Simulation summary

CuAg2Au6 in C2/m by DFT (r2SCAN) → ΔE_f -0.04 eV atom⁻¹
Ca2MgNpO6 (calcium magnesium neptunium oxide) in P2_1/c, No. 14 by r²SCAN+U → ΔE_f -3.22 eV atom⁻¹
FePdIrO6 in P-31c by r²SCAN+U → ΔE_f -0.93 eV atom⁻¹
Ce-Au-Sn compound CeAuSn in P6_3/mmc, No. 194 by DFT (r2SCAN) → ΔE_f -0.85 eV atom⁻¹
Cs3Mn2I8 in R-3m by r²SCAN+U+rVV10 → ΔE_f -1.18 eV atom⁻¹
CsTlCrCl6 (cesium thallium chromium chloride) in P312, No. 149 by r²SCAN+U+rVV10 → ΔE_f -1.41 eV atom⁻¹
ScMgTi2N in P4/mmm by DFT (r2SCAN) → ΔE_f -0.79 eV atom⁻¹
Ba4Y2Cu6NiO15 in Cm, No. 8 by r²SCAN+U → ΔE_f -2.02 eV atom⁻¹
V5Zn2C3 in R-3m by DFT (r2SCAN) → ΔE_f -0.47 eV atom⁻¹
Co3Ge2 in P-6m2 by DFT (r2SCAN) → ΔE_f 0.02 eV atom⁻¹
RbHoSnBr6 (rubidium holmium tin bromide) in P312, No. 149 by r²SCAN+rVV10 → ΔE_f -1.66 eV atom⁻¹
SrYIn in Pnma by DFT (r2SCAN) → ΔE_f -0.45 eV atom⁻¹